barium indium tantalate [Fm-3m, #225] was studied in HSE06, where its calculated direct gap Eg^dir equals 5.93 eV and its bandgap calculated with spin–orbit coupling (SOC) equals 5.83 eV.
Within HSE06, Ti(SO3)2 [Pa-3] (no spin) is found to have a calculated direct gap Eg^dir of 3.30 eV and a D_calc of 2.79 g/cm3.
As measured, Sr3AlSb3 (Cmce) has a band gap of 0.7 eV. Within HSE06, Sr3AlSb3 [Cmce, #64] is found to have a calculated direct gap Eg^dir of 1.05 eV and a bandgap calculated with spin–orbit coupling (SOC) of 0.86 eV.
Within HSE06, LiBaSb [P63/mmc] is found to have a calculated direct gap Eg^dir of 1.45 eV and a bandgap calculated with spin–orbit coupling (SOC) of 1.05 eV.
Ga4SnO8 [C2/m, #12] was studied in HSE06, where its calculated direct gap Eg^dir equals 4.03 eV and its bandgap calculated with spin–orbit coupling (SOC) equals 4.00 eV.
Sr7Pa4WF44 [P1, #1] was studied in HSE06, where its calculated direct gap Eg^dir equals 2.92 eV.
Within HSE06, BiSbS3 [Pnma, #62] is found to have a calculated direct gap Eg^dir of 1.85 eV.
La3NbO7 [Pnma] was studied in HSE06, where its calculated direct gap Eg^dir equals 4.48 eV.
Within r2SCAN, MnTh4O4Se5 [C2/m, #12] is found to have a calculated direct gap Eg^dir of 1.19 eV.
SrSiTeO6 [P312, #149] was studied in HSE06, where its calculated direct gap Eg^dir equals 5.76 eV, its bandgap calculated with spin–orbit coupling (SOC) equals 5.57 eV, its D_calc equals 4.89 g/cm3 and its formation energy with respect to competing phases equals 14 meV per atom.
ZnInSbSe [R3m, #160] was studied in HSE06, where its calculated direct gap Eg^dir equals 0.19 eV and its bandgap calculated with spin–orbit coupling (SOC) equals 0.00 eV.
Within HSE06, CsCuTe3 [C2/c] is found to have a calculated direct gap Eg^dir of 1.20 eV, a bandgap calculated with spin–orbit coupling (SOC) of 0.88 eV, a D_calc of 5.05 g/cm3 and a formation energy with respect to competing phases of 43 meV per atom.
Within HSE06, Ag12HgS6 [R-3] is found to have a calculated direct gap Eg^dir of 1.67 eV, a bandgap calculated with spin–orbit coupling (SOC) of 1.59 eV, a D_calc of 6.79 g/cm3 and a formation energy with respect to competing phases of 53 meV per atom.
Within HSE06, KNbOI4 [C2, #5] is found to have a calculated direct gap Eg^dir of 1.42 eV.
Within HSE06, ZrAl8C7 [R-3m] is found to have a calculated direct gap Eg^dir of 1.16 eV, a bandgap calculated with spin–orbit coupling (SOC) of 0.41 eV, a D_calc of 3.50 g/cm3 and a formation energy with respect to competing phases of 13 meV per atom.
Ba2RuO3 [Immm] was studied in HSE06, where its calculated direct gap Eg^dir equals 1.69 eV.